## loss of one I atom from adsorbed CH3CH2I to the Ru(0001) surface, leaving C2H5* and I*, at a CO precoverage of 9.8 per nm², simulation cell of 1.02 nm² in the surface plane
r2SCAN+rVV10//rev-vdW-DF2 results
remark: the same calculation in rev-vdW-DF2 missed its lab check on clean surfaces' barriers; any barrier to entering the layer is left out
transition-state level on the energy profile, with the gas-phase reactant as zero: -0.99 eV

## NH3(ads) → NH2(ads) + H(ads) on Mo(321) at a Br precoverage of 7.2 nm⁻², simulation cell of 1.11 nm² in the surface plane
rev-vdW-DF2 results
remark: this method missed its lab check on clean surfaces' barriers; any barrier to entering the layer is left out
transition-state level on the energy profile, with the gas-phase reactant as zero: -0.20 eV

## the reaction Rh(C2H4)2(Cp)* → Rh(C2H4)(Cp)* + C2H4* on Rh(111) precovered with 7.6 CO per nm², 1.57 nm² cell
rev-vdW-DF2 results
remark: this method missed its lab check on clean surfaces' barriers; any barrier to entering the layer is left out
transition-state level on the energy profile, with the gas-phase reactant as zero: 0.10 eV

## the reaction HCOOH* → COOH* + H* on Ir(211) precovered with 12.8 F per nm², 1.09 nm² cell
r2SCAN+rVV10//rev-vdW-DF2 results
remark: the same calculation in rev-vdW-DF2 missed its lab check on clean surfaces' barriers; the layer rearranges into a higher form than its reference, and a lower one may exist; any barrier to entering the layer is left out
transition-state level on the energy profile, with the gas-phase reactant as zero: -0.19 eV